First-principles data

the gas-phase dissociative electron attachment e⁻ + YCl2(NHtBu) → YCl2 + NHtBu⁻ was studied in PBE0-D3(BJ)//ωB97X-D3(BJ) (remark: not checked against measurements), where its thermochemical onset at 0 K equals 3.38 eV.

the gas-phase dissociative electron attachment e⁻ + Cu(dmae)2 → Cu(dmae) + dmae⁻ (dmae: 2-dimethylaminoethoxo) was studied in PBE0-D3(BJ)//ωB97X-D3(BJ) (remark: not checked against measurements), where its thermochemical onset at 0 K equals 2.02 eV.

the gas-phase dissociative electron attachment e⁻ + GeMe3(NHMe) → GeMe3 + NHMe⁻ was studied in CCSD(T)//ωB97X-D3(BJ) (remark: not checked against measurements), where its thermochemical onset at 0 K equals 3.15 eV.

Within r2SCAN-D4//ωB97X-D3(BJ), the gas-phase ion-pair formation e⁻ + BCl2(hfac) → BCl(hfac)⁺ + Cl⁻ + e⁻ (hfac: hexafluoroacetylacetonato) (remark: not checked against measurements) is found to have a thermochemical onset at 0 K of 6.98 eV.

the gas-phase ion-pair formation e⁻ + BMe3(OMe2) → BMe2(OMe2)⁺ + CH3⁻ + e⁻ was studied in r2SCAN-D4//ωB97X-D3(BJ) (remark: not checked against measurements), where its thermochemical onset at 0 K equals 8.32 eV.

the gas-phase electron-impact dissociative ionization e + CoBr(CO)3 → Co(CO)3⁺ + Br + 2e was studied in CCSD(T)//ωB97X-D3(BJ) (remark: not checked against measurements; some of this molecule's thresholds have a large triples correction; a ground state's spin is unsure), where its thermochemical onset at 0 K equals 10.27 eV.

the gas-phase dissociative electron attachment e⁻ + BCl2(hfac) → BCl(hfac)⁻ + Cl (hfac: hexafluoroacetylacetonato) was studied in r2SCAN-D4//ωB97X-D3(BJ) (remark: not checked against measurements), where its thermochemical onset at 0 K equals 0.54 eV.

Within CCSD(T)//ωB97X-D3(BJ), the gas-phase dissociative ionization e⁻ + ScCl3(NCMe) → ScCl3 + MeCN⁺ + 2 e⁻ (NCMe: acetonitrile) (remark: not checked against measurements) is found to have a thermochemical onset at 0 K of 13.63 eV.

the gas-phase ion-pair formation e⁻ + Pd(NH2)(hfac) → Pd(hfac)⁺ + NH2⁻ + e⁻ (hfac: hexafluoroacetylacetonato) was studied in ωB97M-V//ωB97X-D3(BJ) (remark: not checked against measurements), where its thermochemical onset at 0 K equals 10.17 eV.

Within CCSD(T)//ωB97X-D3(BJ), the gas-phase dissociative electron attachment e⁻ + La(OMe)3 → La(OMe)2⁻ + OCH3 (remark: not checked against measurements) is found to have a thermochemical onset at 0 K of 3.86 eV.

the gas-phase electron-impact dissociative ionization e + Cr(CO)4(NH3) → Cr(CO)3(NH3)⁺ + CO + 2e was studied in PBE0-D3(BJ)//ωB97X-D3(BJ) (remark: not checked against measurements; a ground state's spin is unsure), where its thermochemical onset at 0 K equals 7.66 eV.

Within ωB97M-V//ωB97X-D3(BJ), the gas-phase dissociative ionization e⁻ + YCp2H → YCpH⁺ + Cp + 2 e⁻ (remark: not checked against measurements) is found to have a thermochemical onset at 0 K of 10.04 eV.

Within PBE0-D3(BJ)//ωB97X-D3(BJ), the gas-phase dissociative electron attachment e⁻ + ZrCl3(hfac) → ZrCl2(hfac) + Cl⁻ (hfac: hexafluoroacetylacetonato) (remark: not checked against measurements) is found to have a thermochemical onset at 0 K of 0.03 eV.

the gas-phase dissociative ionization e⁻ + As(OH)(OiPr)2 → As(OiPr)2 + OH⁺ + 2 e⁻ was studied in ωB97M-V//ωB97X-D3(BJ) (remark: not checked against measurements), where its thermochemical onset at 0 K equals 16.86 eV.

the gas-phase dissociative ionization e⁻ + Hf(NHtBu)(OMe)3 → Hf(NHtBu)(OMe)2⁺ (rearranged) + OCH3 + 2 e⁻ was studied in r2SCAN-D4//ωB97X-D3(BJ) (remark: not checked against measurements), where its thermochemical onset at 0 K equals 10.43 eV.

the gas-phase dissociative ionization e⁻ + MoF5(SMe) → MoF5 + SMe⁺ (rearranged) + 2 e⁻ was studied in r2SCAN-D4//ωB97X-D3(BJ) (remark: not checked against measurements), where its thermochemical onset at 0 K equals 9.72 eV.